Calculated properties

Au$_2$Ag$_2$SnBi in Cmcm by r²SCAN → electronic DOS in a window of about ±0.4 eV centered on the Fermi energy 0.344 states/eV per atom
Cr$_3$GaC$_2$ in P6$_3$/mmc, uniaxial strain ∥ [11-20]: +1%, transverse dimensions constant by HSEsol → electronic DOS in a window of about ±0.4 eV centered on the Fermi energy 0.291 states/eV per atom, spin polarisation near the Fermi level 28.00 %, largest atomic spin magnetic moment 2.156 Bohr magnetons
Ti$_5$Cu$_6$Al in Immm by HSE06 → electronic DOS in a window of about ±0.4 eV centered on the Fermi energy 0.454 states/eV per atom, spin polarisation near the Fermi level -3.21 %, largest atomic spin magnetic moment 1.121 Bohr magnetons
ZrSn$_3$Se$_8$ in Cm, using the ZrSn$_3$S$_8$ cell parameters by r²SCAN+D3(BJ) → electronic DOS in a window of about ±0.4 eV centered on the Fermi energy 0.207 states/eV per atom
Au$_6$InSn in Pmmm by PBEsol → electronic DOS in a window of about ±0.4 eV centered on the Fermi energy 0.336 states/eV per atom, total energy with respect to the I4/mmm-ordered phase 2.215 meV per atom
NiVO$_4$ in C2/m, uniaxial strain ∥ [010]: -1.5% by r²SCAN+rVV10 → electronic DOS in a window of about ±0.4 eV centered on the Fermi energy 0.190 states/eV per atom, spin polarisation near the Fermi level 91.15 %, largest atomic spin magnetic moment 0.909 Bohr magnetons
Pt$_2$CoPdNi$_4$Si$_4$ in Pmm2 by HSEsol → electronic DOS in a window of about ±0.4 eV centered on the Fermi energy 0.210 states/eV per atom
Ta2MoCo8Ni in P3m1 by SOGGA → electronic DOS in a window of about ±0.4 eV centered on the Fermi energy 1.417 states/eV per atom, spin polarisation near the Fermi level -22.47 %, largest atomic spin magnetic moment 1.379 Bohr magnetons